Computed values

| compound | case | method | remark | thermochemical threshold at 0 K [eV] |
|---|---|---|---|---|
| the gas-phase dissociative ionization e⁻ + SnCl3(OAc) → SnCl2(OAc)⁺ + Cl + 2 e⁻ | - | B2GP-PLYP-D3(BJ)//ωB97X-D3(BJ) | not checked against measurements | 11.10 |
| gas-phase ion-pair formation e⁻ + tmeda → (CH3)2NCH2CH2N(CH2)CH3⁺ + H⁻ + e⁻ | parent molecule: tetramethylethylenediamine | ωB97M-V//ωB97X-D3(BJ) | not checked against measurements | 8.22 |
| gas-phase dissociative ionization e⁻ + (CH2SiH2)2 → C2H7Si2⁺ (SMILES [CH]1[SiH2]C[SiH2]1) (rearranged) + H + 2 e⁻ | parent molecule: 1,3-disilacyclobutane | PBE0-D3(BJ)//ωB97X-D3(BJ) | not checked against measurements | 10.58 |
| gas-phase dissociative electron attachment e⁻ + Htriaz → CH3CHNNNHCH(CH3)2 + CH3⁻ | parent molecule: 1,3-diisopropyltriazene | PBE0-D3(BJ)//ωB97X-D3(BJ) | not checked against measurements | 2.90 |
| production of NH₂⁻ plus SeCl by dissociative attachment of a free electron to vapor-phase SeCl(NH₂) | - | B2GP-PLYP-D3(BJ)//ωB97X-D3(BJ) | not checked against measurements | 1.90 |
| gas-phase EI fragmentation pathway TeBr₂ + e⁻ → TeBr + Br⁺ + 2e⁻ | - | CCSD(T)//ωB97X-D3(BJ) | not checked against measurements | 13.67 |
| gas-phase ion-pair formation e⁻ + In(SiMe3)Cl2 → In(SiMe3)Cl⁺ (rearranged) + Cl⁻ + e⁻ | - | ωB97M-V//ωB97X-D3(BJ) | not checked against measurements | 5.32 |
| electron-induced cleavage of a free ScCl₂(SH) molecule into neutral ScCl₂, the SH⁺ fragment ion and 2 outgoing electrons | - | CCSD(T)//ωB97X-D3(BJ) | not checked against measurements | 14.59 |
| gas-phase EI fragmentation pathway SnCl₂(OH) + e⁻ → SnCl(OH) + Cl⁺ + 2e⁻ | - | CCSD(T)//ωB97X-D3(BJ) | not checked against measurements | 14.60 |
| gas-phase dissociative ionization e⁻ + InBr3(SMe2) → InBr2(SMe2)⁺ + Br + 2 e⁻ | - | r2SCAN-D4//ωB97X-D3(BJ) | not checked against measurements | 10.10 |
| electron-induced cleavage of a free Ge(SiH₃)₃ molecule into neutral Ge(SiH₃)₂, the SiH₃⁺ fragment ion and 2 outgoing electrons | - | CCSD(T)//ωB97X-D3(BJ) | not checked against measurements | 10.46 |
| gas-phase ion-pair formation e⁻ + Ru(allyl)Cl(CO) → RuCl(CO)⁻ + allyl⁺ + e⁻ | - | r2SCAN-D4//ωB97X-D3(BJ) | not checked against measurements | 9.06 |
| the gas-phase dissociative electron attachment e⁻ + Zr(MeCp) → Zr + MeCp⁻ | - | ωB97M-V//ωB97X-D3(BJ) | not checked against measurements; a ground state's spin is unsure; an atom's spin-orbit lowering may be too small | 2.28 |
| gas-phase dissociative ionization e⁻ + SbEtCl2 → SbCl2⁺ + C2H5 + 2 e⁻ | - | ωB97M-V//ωB97X-D3(BJ) | not checked against measurements | 10.73 |
| gas-phase dissociative ionization e⁻ + Ta(NEt)Cl3 → TaCl3 + NEt⁺ (rearranged) + 2 e⁻ | - | B2GP-PLYP-D3(BJ)//ωB97X-D3(BJ) | not checked against measurements; a ground state's spin is unsure | 13.39 |
| gas-phase dissociative ionization e⁻ + BMe2(SiCl3) → BMe(SiCl3)⁺ + CH3 + 2 e⁻ | - | r2SCAN-D4//ωB97X-D3(BJ) | not checked against measurements | 11.12 |
| free-electron attachment to vapor-phase CF₃OCF=CF₂ with dissociation into CF₃OCFCF and F⁻ | parent molecule: perfluoro(methyl vinyl ether) | CCSD(T)//ωB97X-D3(BJ) | not checked against measurements | 2.10 |
| the gas-phase dissociative ionization e⁻ + AlMe2(OH2) → AlMe2 + H2O⁺ + 2 e⁻ | - | PBE0-D3(BJ)//ωB97X-D3(BJ) | not checked against measurements | 12.92 |
| Nb⁻ + OH channel in DEA to Nb(OH) in the gas phase | - | PBE0-D3(BJ)//ωB97X-D3(BJ) | not checked against measurements; an atom's spin-orbit lowering may be too small | 4.09 |
| gas-phase dissociative electron attachment e⁻ + ZnCl(NEtMe) → ZnCl⁻ + NEtMe | - | ωB97M-V//ωB97X-D3(BJ) | not checked against measurements | 0.72 |
| the gas-phase ion-pair formation e⁻ + SiH2(AsH3) → SiH2⁻ + AsH3⁺ + e⁻ | - | r2SCAN-D4//ωB97X-D3(BJ) | not checked against measurements | 9.31 |
| gas-phase dissociative ionization e⁻ + SbHMe2 → SbHMe + CH3⁺ + 2 e⁻ | - | B2GP-PLYP-D3(BJ)//ωB97X-D3(BJ) | not checked against measurements | 12.17 |
| electron-attachment-induced OH loss from gas-phase RhF₂(OH) giving RhF₂⁻ | - | CCSD(T)//ωB97X-D3(BJ) | not checked against measurements | -0.62 |
| gas-phase ion-pair formation e⁻ + AlCl2(OSiMe3) → AlCl2⁻ + OSiMe3⁺ (rearranged) + e⁻ | - | PBE0-D3(BJ)//ωB97X-D3(BJ) | not checked against measurements | 9.25 |